When Ca on Sc's site in Ca2ScSbO6 (P21/c) is calculated with r2SCAN with HSE06 band edges, the no-phonon line energy for electron trapping by the defect in charge state 0 is 4.71 eV, the reorganization energy for electron capture by the q = 0 defect is 1.38 eV, the mean phonon energy ħω for electron capture at q = 0 is 58 meV, the lower bound on the Huang–Rhys factor S for electron capture in charge state 0 is 23.7, the classical activation energy for non-radiative electron capture by a centre of charge 0 is 2.01 eV and the vertical emission energy for radiative electron capture by the 0 state is 3.33 eV.